* SiTi in Pnma, orthorhombic, platinum incorporated on the silicon sublattice, chemical potentials bounded by the elemental phases or spontaneous vacancy formation, competing compounds not considered: optB86b-vdW on r2SCAN geometries (remark: not checked against measurements) heat of solution of bulk platinum at the Ti-rich limit -1.07 eV, heat of solution of bulk platinum at the Si-rich limit 0.48 eV
* antipolar Pbca-HfO2 with 6.25% of the host cations replaced by lutetium and 1.56% of the oxygen sites left vacant to compensate, on a (111) polar-phase template at +2% epitaxial strain, in its own energetically favored orientation, one Hf30Lu2O63 quasirandom configuration: r2SCAN+rVV10 (remark: not checked against measurements) smallest of the three pseudocubic lattice parameters 5.053 Å, intermediate pseudo-cubic cell parameter 5.113 Å, largest pseudocubic lattice parameter 5.265 Å
* free-standing (111) slab of polar orthorhombic (Pca21) HfO2 with 6 cation layers, polar axis c, 1 × (OH⁻ on +P face, H⁺ on −P face) per 45 Å² cell, 2 Y on Hf sites and 1 O vacancy per cell, dopants in the outermost cation plane on the positive side: PBEsol on r2SCAN+rVV10 geometries (remark: not checked against measurements; includes a lasting rearrangement of the host) solution energy relative to bixbyite Y2O3 and monoclinic HfO2 -0.841 eV per Y
* fluorinated monoclinic HfO2(-111) with 18.3 × 10¹⁴ F atoms/cm², one impact of a neutral 25 eV Cl atom, perpendicular impact on a slab at 0 K, lateral offsets of 1.14 Å from F lying 1.0 Å above the uppermost host atom and 1.30 Å from Hf lying 0.5 Å below it, depth positive below that atom: r2SCAN molecular dynamics (remark: one trajectory, not a mean) E_kin of the slab at 252.4 fs 9.36 eV, E_kin of the slab at 378.1 fs 8.99 eV
* ZrSiO4 in I41/amd, Pd on Si's site: r2SCAN with HSE06 band edges (remark: the carriers may be the host's own; a charge may not be stable) highest stable charge q 2 e
* gas-phase protolysis Ti(N(CH3)2)4 + (CH3)3CNH2 → Ti((CH3)3CNH)(N(CH3)2)3 + HN(CH3)2: r2SCAN-D4//ωB97X-D3(BJ) (remark: the same calculation in ωB97M-V missed its lab check on transition metals' reaction enthalpies) enthalpy of reaction at 298 K 6.0 kJ mol⁻¹
* SiO2 on Si0.75Ge0.25(110) strained to Si, Si atom (bonded to 4 Si at 2.35 to 2.42 Å; 1.3 Å from the defect's centre; 0.5 Å into the Si0.75Ge0.25 from the interface) at an O vacancy (charge 0; 0.6 Å into the amorphous SiO2 from the interface) in a stack: PBEsol ΔSCF on HSE06 geometries (remark: atoms' shifts narrowly missed their lab check; one small model of the interface; the frozen core made Si's shifts 12% too large in test molecules) ΔBE(Si 2p) vs. the interior average of defect-free Si0.75Ge0.25 0.01 eV, initial-state contribution to the Si 2p core-level shift relative to the mean line position inside defect-free Si0.75Ge0.25 -0.17 eV, core-hole relaxation part of the Si 2p chemical shift with respect to the mean line inside the defect-free Si0.75Ge0.25 0.18 eV
* unfunctionalized (10-10) face of ZnO in the wurtzite structure, F atom (in F5W; bonded to W; F-W 1.87 Å) of the adsorbed product of the step WF6 → WF5* + F*, adsorbed at an areal density of 0.75/nm²: HSE06 ΔSCF on r2SCAN+rVV10 geometries (remark: its lab check passed, but had no case like this; the product may have lower forms; less sure, as electrons probably drifted into a level that the hole pulls down) E_B(F 1s) (adsorbate-free surface E_vac = 0, calibrated to one experimental line) 690.45 eV
* gas-phase protolysis Ti(N(CH3)2)3Cp + CH3OH → Ti(N(CH3)2)2(CH3O)Cp + HN(CH3)2: ωB97M-V//ωB97X-D3(BJ) (remark: this method missed its lab check on transition metals' reaction enthalpies) enthalpy of reaction at 298 K -68.4 kJ mol⁻¹, ΔG_rxn (100 °C, 1 bar) -70.1 kJ mol⁻¹, ΔG_rxn (200 °C, 1 bar) -70.5 kJ mol⁻¹, ΔG_rxn (300 °C, 1 bar) -70.8 kJ mol⁻¹, ΔG_rxn (400 °C, 1 bar) -71.1 kJ mol⁻¹
* amorphous SiO2 with 4.1 OH per nm², etch step (*O)SiF3 + HF(g) + NH3(g) → *OH + NH3(g) + SiF4(g) (HF breaking the last Si-O back bond, with NH3 as the proton's relay; once the site has reacted with 2 HF), at a site where one Si atom starts bonded to F at 1.57, F at 1.57, F at 1.57, O at 1.59 Å, 1.45 nm² cell: r2SCAN+rVV10 (remark: one patch of a glass that a learned potential made; one site of one small amorphous model; the saddle covers only a later part of the step; the saddle may be that of another motion; the surface is metastable, as it has a lower form) r(Si-F) at the TS, bond formed 1.56 Å, r(N-H) at the TS, bond formed 1.02 Å, r(O-H) at the TS, bond formed 0.97 Å, r(F-H) at the TS, bond broken 5.61 Å, r(N-H) at the TS, bond broken 2.23 Å, r(Si-O) at the TS, bond broken 2.70 Å
* gaseous P(NH2)(OtBu)2, name: aminobis(tert-butoxy)phosphine: ωB97X-D3(BJ) q_Hirshfeld(P) 0.26 e, Hirshfeld group charge q(NH2) of the amido ligand -0.04 e, Hirshfeld charge on each tert-butoxo ligand -0.11 e
* Si_2O≡Si dangling bond near the interface in Si(001)/SiO2/HfO2, 0.6 Å into the Si from interface 1, the upper (001) face of Si against SiO2, total charge +1, reaction: Si-H → bare Si + H in a nearby bond: r2SCAN meta-GGA (remark: one path at one site in one model; the same calculation in HSE06 missed its lab check) saddle-point energy relative to the isolated neutral passivated site and a hole at the top of the Si valence band 2.55 eV
* buckled-dimer Si0.5Ge0.5(100)p(2×2) surface without adsorbates, C atom (bonded to H, 2 C and O) of intact adsorbed iPrOH, adsorbed at an areal density of 0.82/nm²: r2SCAN ΔSCF on r2SCAN+rVV10 geometries (remark: one random arrangement of the alloy; less sure, as electrons probably drifted into a level that the hole pulls down) E_B(C 1s) (adsorbate-free surface E_vac = 0, calibrated to one experimental line) 292.15 eV
* adsorbate-free Mo(110), band of the bend of CH bonded to two C and Mo (mixed with the bend of CH bonded to two C and two Mo; C-C stretch of CH bonded to two C and Mo; the 4th highest in wavenumber of 6 such; one mode per cell) at the reacting site after the step aniline → NHPh* + H* (aniline dissociates at a bond to H), lateral cell size 1.1 nm²: DFT (PBEsol) (remark: such values missed their lab check in r2SCAN+rVV10; the product may have lower forms) harmonic normal-mode frequency 907 cm⁻¹
* bare Ni(111) substrate, ordered monolayer of the carboxylic acid C7H5F9O2 (R-COOH → RCOO* + ½ H2, R = 1H,1H,2H,2H-perfluorohexyl), grafting density 2.4 molecules/nm², 1 per simulation cell: optB88-vdW on rev-vdW-DF2 geometries (remark: not checked against measurements) reaction energy per molecule relative to the uncoated surface and gas-phase molecules (negative = favorable) -1.62 eV
* bare Pd(111), surface Pd atom (bonded to 9 Pd, and to Cl of the adsorbate; level with the adsorbate-free surface's top heavy atom; one of 6 alike) beside reacted Cl2 (split into 2 × Cl (on Pd)), coverage 0.95 per nm²: PBEsol ΔSCF on r2SCAN+rVV10 geometries (remark: other products may be lower) Pd 3d5/2 core-level binding energy relative to E_F (calibrated against one experimental peak) 335.01 eV, ΔBE(Pd 3d5/2) vs. the substrate peak -0.08 eV
* gaseous Mo(NH2O)(acac)2(OH), acac: acetylacetonate: ωB97X-D3(BJ) μ 1.77 D
* Pd diffusion along the [1-210] symmetric tilt boundary with a (10-11) boundary plane in hcp Ru: DFT (PBEsol) (remark: the same calculation in r2SCAN missed its lab check) migration energy of the substitutional palladium–ruthenium vacancy complex along [1-210] 2.10 eV, migration energy of the substitutional palladium–ruthenium vacancy complex along [10-1-2] 2.75 eV
* hydroxylated monoclinic-phase ZrO2(-111) at 2.3 terminal OH, 2.3 bridging OH and 2.3 H2O per nm², reaction O-H* + MoO2Cl2 → O-MoO2Cl* + HCl (first ligand exchange), periodic cell with a 1.33 nm² cross section: rev-vdW-DF2//r2SCAN+rVV10 (remark: not checked against measurements; includes a rearrangement of the surface; other bonds change too) E_ads before reaction (negative = bound) -1.89 eV
* interstitial O in non-crystalline InGaZnO4, at a site where it rests at charge 0 as a peroxide ion, with O bonded to In at 2.22 Å, and O bonded to Ga at 1.92 Å, Ga at 2.08 Å, In at 2.39 Å: DD-PBE0 (remark: a learned potential made the glass; not checked against measurements, and a related check on crystals missed; a single hole may be bound too weakly; one site in one model; a lower form exists; includes a lasting rearrangement of the glass) (-/2-) level's depth below the conduction band minimum 1.74 eV, (-/2-) level relative to the valence band maximum 1.86 eV
* InP (space group F-43m) doped with 6.1×10²⁰ cm⁻³ Cl occupying 3.12% of the P sublattice, periodic array of neutral dopants, at the undoped r2SCAN+rVV10 lattice, site symmetry m: r2SCAN meta-GGA (remark: not checked against measurements; the host is distorted throughout the cell) mean NN distance d_NN of Cl 2.846 Å, minimum nearest-neighbor bond length d_min of Cl 2.571 Å, max. Cl NN distance 3.148 Å, magnitude of the Cl off-centring from the lattice site 1.11 Å, average nearest-neighbor distance of the replaced atom in the undoped crystal 2.549 Å, mean linear strain ε_lin if the fixed-cell constraint were released 0.067 %
* 4H-SiC(11-20), originally bare, with an adsorbed HCl density of 7.5 nm⁻², removal of one surface atom as SiCl(g), lateral cell area of 1.07 nm²: HSE06//r2SCAN+rVV10 (remark: not checked against measurements; an upper bound) lowest-energy removal cost among the sites examined, any ligands taken off the surface 8.21 eV
* an O vacancy with added S near the interface of amorphous SiO2 on amorphous InGaZnO4, 1.6 Å into the amorphous SiO2 from interface 1: HSE06 hybrid DFT (remark: one site in one model; this method missed its lab check) a_iso (33S, atom with the most spin, q = +1) 23.8 MHz
* non-crystalline In–Ga–Zn oxide with [In]:[Ga]:[Zn] = 1:3:6, O atom (bonded to 1 Ga and 3 Zn; 3.36 Å from the defect) at an O vacancy (charge +2; the missing O was bonded to 4 Zn; nearest metals Zn at 2.4 Å, Zn at 2.8 Å, Zn at 3.0 Å, Zn at 3.1 Å and Ga at 3.6 Å): r2SCAN meta-GGA (remark: such values missed their lab check; a learned potential made the glass; includes a lasting rearrangement of the glass) C_Q (e²qQ/h) of ¹⁷O 2.97 MHz, EFG asymmetry parameter η 0.20